{"compound": "Ba1 Cd1 Se4 Si1(1 1 0) slab", "space_group": "Ama2", "system": "against: water", "method": "r2SCAN+rVV10", "ionization potential (semilocal DFT) [eV]": 5.94, "semi-local DFT electron affinity (EA) [eV]": 3.42}
{"compound": "copper(II) chromate(0 0 1) slab", "space_group": "P21/m", "method": "r2SCAN+rVV10", "ionization potential (semilocal DFT) [eV]": 8.23, "semi-local DFT electron affinity (EA) [eV]": 7.43}